Calculations on RbMgAgTe2 [I-4m2] with DD-RSH-CAM yield a computed minimum vertical band gap of 2.807 eV.